non-crystalline In-Ga oxide of metal composition In:Ga = 3:1, O atom (bonded to 4 In; 3.48 Å from the defect) at interstitial H (charge -1; as H on metal; nearest metals In at 1.8 Å, In at 2.0 Å, Ga at 3.3 Å, Ga at 3.4 Å and Ga at 3.5 Å) | LAK on r2SCAN geometries (remark: such values missed their lab check; a learned potential made the glass; usually not the lowest form at this charge; includes a lasting rearrangement of the glass) | electric quadrupole coupling constant C_Q of the O-17 nucleus 2.33 MHz
hydroxylated (0001) slab of wurtzite ZnO (bridging OH: 5.6 nm⁻²), surface Zn atom (bonded to 4 O; 1.2 Å below the adsorbate-free surface's top heavy atom; one of 3 alike) beside the adsorbed product of the step O-H* + WF6 → O-WF5* + HF, coverage 0.92 per nm² | PBEsol ΔSCF on r2SCAN+rVV10 geometries (remark: its lab check passed, but had no case like this; the slab has an unscreened polarization field; the slab's own field lowers the top's lines by roughly 0.2 eV against the substrate's; its calibration, in a metal, may not carry over; the product may have lower forms) | BE(Zn 2p3/2) relative to E_vac of the surface prior to adsorption (single-line experimental calibration) 1024.56 eV
alpha-quartz SiO2, Li_i–Zr_Si pair, charge +1, atom: O with 1 Si at 1.63 Å, 1 Li at 1.97 Å and 1 Zr at 1.99 Å, 2.0 Å from the defect | HSE06 ΔSCF on r2SCAN geometries (remark: such values missed their lab check) | ΔE_B(O 1s) relative to the perfect crystal 0.43 eV
SiH3(NMe2) adsorbed on Si0.5Ge0.5(100), with OH on each dimer's Si and H on its Ge, on alternate sides of the row, coverage 0.82 per nm², intact | r2SCAN+rVV10 (remark: one random arrangement of the alloy) | net charge of the adsorbed species by Bader partitioning 0.06 e | vacuum energy level shift on adsorption -0.33 eV
pseudomorphic rhodium on niobium (110) | RPBE (remark: the same calculation in r2SCAN+rVV10 missed its lab check on wetting) | ΔE_f (ML 1) per atom vs. unstrained bulk metal, negative for wetting -0.62 eV | layer-resolved formation energy per atom, ML 2, relative to unstrained bulk metal 0.64 eV | layer-resolved formation energy per atom, ML 3, relative to unstrained bulk metal 0.21 eV | formation energy of the first monolayer per unit area, from the bulk metal and the bare substrate -1.27 J/m2 | monolayer binding energy per adatom, relative to atoms in vacuum, for the first ML (> 0 if bound) 5.61 eV | subsurface burial energy of the first monolayer, per atom (negative if burial is favored) 0.30 eV
AlN(0001) with every outermost Al atom capped, 75% by NH2 and 25% by NH3, tricarbonyl(trimethylenemethane)ruthenium adsorbed, 1.00 nm² cell | r2SCAN+rVV10 (remark: the polar slab has an unscreened field) | minimum O(molecule)–H(surface) distance 2.48 Å | Q_Bader(adsorbate) -0.02 e
hydroxylated α-Al2O3(0001) slab carrying 15.3 bridging OH groups per square nanometer of surface, surface O atom (bonded to 2 Al, and to B of the adsorbate; accepting an H bond from O; 0.1 Å above the adsorbate-free surface's top heavy atom) beside the adsorbed product of the step O-H* + B2H6 → O-B2H5* + H2, coverage 0.73 per nm² | PBEsol ΔSCF on r2SCAN+rVV10 geometries (remark: its lab check passed, but had no case like this; the product may have lower forms) | BE(O 1s) relative to E_vac of the surface prior to adsorption (single-line experimental calibration) 535.67 eV | O 1s BE shift from the substrate signal 1.33 eV
gas-phase reaction Ti(OMe)4 + H2 → TiH(OMe)3 + MeOH | PBE0-D3(BJ) (remark: not checked against measurements; the saddle lies below the separated products) | H_TS − ΣH(separated reactants) at 298 K, one step 128.3 kJ mol⁻¹ | activation entropy at 298 K and 1 bar for a single step, relative to separated reactants -130 J/(mol K)
m-HfO2, F_i defect, net spin 2 μB at charge +1 and 1 μB at charge 0, in a metastable form at charge 0 | HISS (remark: the same atoms are lower as another defect; such values missed their lab check) | effective phonon energy ħΩ in charge state +1, along the +1/0 configuration coordinate 29 meV | energy released on relaxing charge state 0 from the equilibrium geometry of charge state +1 to its own 1.73 eV | S_HR in charge state 0, from the geometry of charge state +1 51 | effective phonon energy ħΩ in charge state 0, along the +1/0 configuration coordinate 30 meV | emission linewidth at 0 K for electron capture by the +1 charge state 0.60 eV
gaseous CoCp(NH3)⁺, quartet, cation of: ammine(cyclopentadienyl)cobalt | r2SCAN-D4//ωB97X-D3(BJ) (remark: the doublet is spin-contaminated, so the true gap may differ much) | doublet–quartet electronic energy gap (E_D − E_Q) 0.28 eV
reaction CHC* → CH* + C* on Si-terminated hexagonal MoSi2(10-11) | optB88-vdW//rev-vdW-DF2 (remark: the same calculation in rev-vdW-DF2 missed its lab check) | forward barrier E_a,fwd, referenced to the adsorbed reactant 2.01 eV
neutral N atom interacting with a neutral Sn atom in vacuum, lowest electronic state found, classical scattering by the repulsive part of the potential, N striking Sn at rest, by laboratory energy | scalar-relativistic r2SCAN (remark: not checked against measurements) | nuclear stopping power per unit atomic number density at 112 eV 61.8 eV Å² | nuclear stopping power per unit atomic number density at 335 eV 107 eV Å² | nuclear stopping power per unit atomic number density at 1118 eV 175 eV Å² | nuclear stopping power per unit atomic number density at 3354 eV 233 eV Å²
non-crystalline In-Ga oxide of metal composition In:Ga = 1:1, O atom (bonded to 1 In and 2 Ga; 3.58 Å from the defect) at an O vacancy holding one H (charge -1; as H on metal; the missing O was bonded to 3 In; nearest metals In at 1.7 Å, In at 1.9 Å, In at 2.4 Å, Ga at 3.4 Å and In at 3.4 Å) | HSE06 on r2SCAN geometries (remark: such values missed their lab check; a learned potential made the glass; metals trap two of the electrons, and in HSE06 such forms are almost never as stable as charge +1) | electric quadrupole coupling constant C_Q of the O-17 nucleus -4.50 MHz
gaseous ScEtCl2⁻, doublet, rearranged, anion of: dichloro(ethyl)scandium | ωB97X-D3(BJ) | zero point energy (ZPE) 1.745 eV
hydroxylated monoclinic ZrO2 (-111) surface with a bridging OH density of 4.5 nm⁻², reaction O-H* + Ru(EtCp)2 → O-Ru(EtCp)* + EtCpH (Ru(EtCp)2 = bis(ethylcyclopentadienyl)ruthenium) at a full inhibitor layer of bis(dimethylamino)dimethylsilane (bound by SiMe2(NMe2)2 + H* → SiC4H12N* + C2H7N; 2.3 per nm²), less one molecule per cell,, 1.33 nm² cell, gas at 10 Pa | transition-state theory on r2SCAN+rVV10 (remark: not checked against measurements; with estimated vibrations) | log10 of the net rate per site in s⁻¹ at 150 °C, ignoring competing reactions -20.4 | log10 of the net rate per site in s⁻¹ at 250 °C, ignoring competing reactions -16.9 | log10 of the net rate per site in s⁻¹ at 350 °C, ignoring competing reactions -14.5
Al2O3/GaN(0001) interface, interstitial H (charge +1; 2.3 Å into the GaN from the interface at the N face (000-1) of GaN; nearest its centre are H at 0.0 Å, N at 1.0 Å and Ga at 2.0 Å) in a stack | PBEsol on HSE06 geometries (remark: atoms' shifts narrowly missed their lab check; one small model of the interface; the glass has partly ordered) | defect-induced initial-state N 1s core-level shift for one atom 1.0 Å from the defect center 0.66 eV | defect-induced initial-state Ga 2p core-level shift for one atom 2.0 Å from the defect center 0.48 eV | defect-induced ΔE_B(Ga 2p) (initial state, averaged over 2 atoms 2.1 Å from the defect center, lower of 2 distinct values there) 0.45 eV | initial-state Ga 2p core-level shift (CLS) in binding energy due to the defect for a single atom at 2.1 Å from its centre (higher in value of 2 inequivalent sites there) 0.49 eV | mean initial-state N 1s core-electron binding energy shift (ΔCEBE) induced by the defect on 2 atoms lying 2.2 Å from its centre 0.23 eV | defect-induced initial-state N 1s core-level shift for one atom 2.3 Å from the defect center 0.24 eV